tetragonal Ag2YSi2 (space group I4/mmm, tetragonal)
functional: r2SCAN+rVV10
mean density of states in a window of roughly ±0.4 eV centred on E_F: 0.217 states/eV per atom

orthorhombic NiRuTi2Ge2 (space group Pmn21, orthorhombic)
functional: HSE03
mean density of states in a window of roughly ±0.4 eV centred on E_F: 0.532 states/eV per atom

trigonal AlCo2Si2 (space group P-3m1, trigonal), manganese atom occupying a cobalt lattice site (Mn_Co), 1 out of 12
functional: r2SCAN meta-GGA
mean density of states in a window of roughly ±0.4 eV centred on E_F: 0.429 states/eV per atom

orthorhombic BiY2O2 (space group Fmmm, orthorhombic)
functional: optB88-vdW
remark: doubtful
mean density of states in a window of roughly ±0.4 eV centred on E_F: 0.142 states/eV per atom

orthorhombic WNb2SiGe (space group Pmc21, orthorhombic)
functional: vdW-DF3-opt1
mean density of states in a window of roughly ±0.4 eV centred on E_F: 0.606 states/eV per atom
alloy formation enthalpy from the P4/mbm parent compounds Nb2WSi2 and Nb2WGe2: 0.767 meV/atom

Heusler FeCo2Si, iridium atom occupying a cobalt lattice site (Ir_Co), 1 out of 16
functional: OFR2
mean density of states in a window of roughly ±0.4 eV centred on E_F: 0.880 states/eV per atom
spin polarization ratio near the Fermi energy: -63.60 %
net spin magnetization integrated over the cell: 45.12 Bohr magnetons
largest single-site spin moment (m_max): 2.916 Bohr magnetons

trigonal WNb2Si3C6 (space group P3m1, trigonal), arsenic atom occupying a carbon lattice site (As_C) (site 1 of 6), 1 out of 24
functional: HSE06 hybrid DFT
mean density of states in a window of roughly ±0.4 eV centred on E_F: 0.210 states/eV per atom

tetragonal SnPdPt6 (space group P4/mmm, tetragonal)
functional: HSE06 hybrid DFT
mean density of states in a window of roughly ±0.4 eV centred on E_F: 0.726 states/eV per atom

orthorhombic Mo3Ti (space group Immm, orthorhombic)
functional: r2SCAN meta-GGA
mean density of states in a window of roughly ±0.4 eV centred on E_F: 0.668 states/eV per atom
G_VRH: 86.41 GPa
Young's modulus (Voigt–Reuss–Hill average): 229.9 GPa
ν_VRH: 0.331
isotropic aggregate V_P: 6.185 km/s
shear sound speed (polycrystalline): 3.112 km/s

B1 scandium monosulfide
functional: HSE06 hybrid DFT
mean density of states in a window of roughly ±0.4 eV centred on E_F: 0.428 states/eV per atom

monoclinic Pt7Co5 (space group Cm, monoclinic), iron atom occupying a cobalt lattice site (Fe_Co) (site 4 of 5), 1 out of 15
functional: r2SCAN+rVV10
mean density of states in a window of roughly ±0.4 eV centred on E_F: 0.803 states/eV per atom
spin polarization ratio near the Fermi energy: -45.53 %
net spin magnetization integrated over the cell: 38.49 Bohr magnetons
largest single-site spin moment (m_max): 3.270 Bohr magnetons

tetragonal GaFe6Si (space group P4/mmm, tetragonal)
functional: DFT (PBEsol)
mean density of states in a window of roughly ±0.4 eV centred on E_F: 0.954 states/eV per atom
spin polarization ratio near the Fermi energy: -6.14 %
largest single-site spin moment (m_max): 2.498 Bohr magnetons
magnetocrystalline anisotropy K per atom (K > 0 for an easy axis): -0.006 meV/atom
volumetric magnetocrystalline anisotropy K_mc (positive for easy axis, negative for easy plane): -0.087 MJ/m³
orbital moment m_orb of the most strongly magnetic element: 0.039 Bohr magnetons

hexagonal CuSc6Te2 (space group P-62m, hexagonal)
functional: r2SCAN meta-GGA
mean density of states in a window of roughly ±0.4 eV centred on E_F: 1.008 states/eV per atom
G_VRH: 47.59 GPa
Young's modulus (Voigt–Reuss–Hill average): 118.2 GPa
C11: 138.4 GPa
C12: 55.57 GPa
C13: 46.02 GPa

PtAlO4 (space group I41md)
functional: LDA (VWN)
mean density of states in a window of roughly ±0.4 eV centred on E_F: 0.445 states/eV per atom

γ-Ti3O5 (space group C2/c), W substituting for Ti (site 1 of 2), 16.7% W
functional: HSE12
remark: doubtful: a missing or small moment may come from starting with too little spin, or none
mean density of states in a window of roughly ±0.4 eV centred on E_F: 0.027 states/eV per atom

hexagonal Ag2Pd6Ge (space group P-62m, hexagonal), neutral germanium-on-silver antisite defect (Ge_Ag), supercell size: 27 atoms
functional: r2SCAN+D3(BJ)-ATM
mean density of states in a window of roughly ±0.4 eV centred on E_F: 0.413 states/eV per atom